Crystal; Space group; System; Theory; Remark; Result
SrLiN; P42/mmc, No. 131; -; r²SCAN with independent particles and rev-vdW-DF2's gap, where absorption reaches 1 per μm; by direct transitions alone, 0.92 eV above the indirect gap; optical absorption edge taken at α = 1 μm⁻¹ 1.17 eV
Hf6CoIn2; P-62m; -; r2SCAN; -; magnetic moment 0.00 μB per atom
BaTaO2N (BTON); P31, No. 144; -; r2SCAN; -; atomic volume 13.9 Å³ per atom
Mg2LaSb2; P-3m1, No. 164; -; r2SCAN; -; "ρ 4.92 g/cm^3; decomposition energy (negative if stable) 9 meV atom⁻¹; cohesive energy 3.35 eV per atom; D(EF) 0.41 per eV per atom"
PtTmOS2Cl; P-3m1, No. 164; -; r²SCAN+rVV10; -; lattice thermal conductivity along the c axis at 300 K (BTE, r2SCAN) 0.62 W/(m K)
ScHo3As4; Pm-3m, No. 221; -; PBEsol, at 300 K with vibrations; -; finite-temperature volume V at 300 K (DFT-PBEsol, vibrations included) 22.68 Å³ per atom
RuMo2B2; Immm, No. 71; -; r2SCAN; -; formation energy per atom -0.38 eV per atom
Cd2SiO4; Fddd; -; a learned potential, quasi-harmonic to first order, on a structure that the potential relaxed and DFT didn't; -; "direction-averaged linear CTE at 300 K (MLIP) 8.3 10⁻⁶/K; average linear CTE (300–1000 K, MLIP) 9.5 10⁻⁶/K; Grüneisen γ (300 K, ML potential) 1.28; thermal pressure coefficient αK_T at 300 K (MLIP) 3.15 MPa/K; a-axis CTE at 300 K (MLIP) 8.9 10⁻⁶/K; MLIP-predicted axial thermal expansion coefficient αb at 300 K 13.3 10⁻⁶/K"
Cd5Au3; I4/mcm, No. 140; -; r²SCAN+rVV10; -; formation energy per atom -0.21 eV per atom
NbTlCl6; C2/c, No. 15; -; r²SCAN, of the electrons alone; -; "birefringence δ 0.100; refraction index 2.101"
HfPb2Se4; Pbam, No. 55; -; a learned potential, on a structure that the potential relaxed and DFT didn't; -; "equilibrium volume V0 from ML force field relaxation only (no DFT relaxation) 27.54 Å³ per atom; MLFF formation energy E_form of the MLFF-optimised structure without DFT re-optimisation -0.928 eV per atom; machine-learned force field energy above the hull of competing phases (MLFF-optimised geometry, not optimised by DFT) 32 meV atom⁻¹"
Ca2As; R-3m, No. 166; -; r2SCAN; -; magnetic moment 0.00 μB per atom
corundum-type Ta2Mg4O9; P-3c1, No. 165; -; r2SCAN; -; "ρ 6.22 g/cm^3; decomposition energy (negative if stable) -26 meV atom⁻¹; cohesive energy 6.31 eV per atom"
NiAs-type TiAs; P63/mmc; -; phonons alone in r²SCAN, at 300 K; -; electron mean free path λ at 300 K (r2SCAN) 4.2 nm
Sn3CdYP5; R3m, No. 160; -; r2SCAN; -; "ρ 5.51 g/cm^3; decomposition energy (negative if stable) 152 meV atom⁻¹; cohesive energy 3.49 eV per atom; D(EF) 0.16 per eV per atom"
SrGeSe2; Cc; -; r²SCAN+rVV10; -; formation energy per atom -1.28 eV per atom
Sc3Ir3SiP2; P-62m; -; r2SCAN; -; "ρ 9.72 g/cm^3; cohesive energy 6.34 eV per atom; D(EF) 0.347 per eV per atom"
IrTh2C2; I4/mmm, No. 139; -; vdW-DF3-opt2; -; atomic volume 17.9 Å³ per atom
SrBaTl2F6; P4mm, No. 99; -; HSE06; -; total (electronic + ionic) dielectric constant 9.3
Al3Na2KF12; C2, No. 5; -; r2SCAN; -; formation energy per atom -3.58 eV per atom
wurtzite-derived zinc antimony nitride; Cmc21, No. 36; -; HSE06; -; atomic volume 12.9 Å³ per atom
1T-hafnium(IV) selenide; P-3m1, No. 164; temperature: 300; Boltzmann equation in PET-OMAD (on a structure that the potential relaxed and DFT didn't); -; phonon mean free path at which the normalized cumulative κL reaches 0.5 (BTE with an MLFF, T = 300 K) 42.5 nm
Rb2UO4 (rubidium monouranate); I4/mmm, No. 139; -; r²SCAN, of the electrons alone, at long wavelengths; -; "refraction index 1.902; birefringence δ 0.235"
ScRuP; Pnma; -; r2SCAN; -; "ρ 6.51 g/cm^3; decomposition energy (negative if stable) 57 meV atom⁻¹; cohesive energy 5.80 eV per atom; D(EF) 0.33 per eV per atom"
CsPbF3 (caesium lead fluoride); R3c, No. 161; -; r2SCAN; -; r2SCAN electronic dielectric constant 2.78
Ag2SiF6 (silver fluosilicate); Fm-3m, No. 225; -; the Bethe-Salpeter equation (on r²SCAN's bands); -; "BSE binding energy of the lowest singlet exciton 2.033 eV; first bright exciton energy above S1 1781 meV; exciton singlet–triplet splitting 559.6 meV"
AlNaSiO4; P21, No. 4; -; r²SCAN+rVV10; -; calculated minimum direct band gap 4.30 eV
Zn3AsCl3; P-3m1, No. 164; -; HSE06; -; calculated electronic band gap 2.98 eV
MgHg; Pm-3m; -; PBEsol; -; "logarithmic average phonon frequency ω_log 7.3 meV; London penetration depth λL in the clean limit 25 nm; ξ_clean 1920 nm; λ⟨ω²⟩ 75 meV²"
LiK4CsSb2; P63/mmc, No. 194; -; r²SCAN+rVV10; -; calculated Kane energy EP of the lowest direct interband transition 0.00 eV
LaCu5P3; Cmcm; -; r2SCAN; -; formation energy per atom -0.52 eV per atom
CsCuMgTe2; Cccm; -; HSE06; -; calculated electronic band gap 2.68 eV